First-principles data

scalar-relativistic LDA gives an isolated neutral Mg–Mo atom pair (lowest state found, E(AB) − E(A) − E(B)) (remark: not checked against measurements) an interaction potential at an internuclear distance of 0.5 Å of 1001.2 eV, an interaction potential at an internuclear distance of 0.6 Å of 553.4 eV, an interaction potential at an internuclear distance of 0.7 Å of 330.5 eV, an interaction potential at an internuclear distance of 0.8 Å of 212.1 eV, an interaction potential at an internuclear distance of 0.9 Å of 140.6 eV and an interaction potential at an internuclear distance of 1 Å of 94.16 eV. scalar-relativistic ωB97M-V gives an isolated neutral H–Pd atom pair (lowest state found, E(AB) − E(A) − E(B)) (remark: not checked against measurements) an interaction potential at an internuclear distance of 0.25 Å of 603.2 eV, an interaction potential at an internuclear distance of 0.3 Å of 413.2 eV, an interaction potential at an internuclear distance of 0.35 Å of 289.3 eV, an interaction potential at an internuclear distance of 0.4 Å of 204.7 eV, an interaction potential at an internuclear distance of 0.45 Å of 146.2 eV and an interaction potential at an internuclear distance of 0.5 Å of 105.3 eV.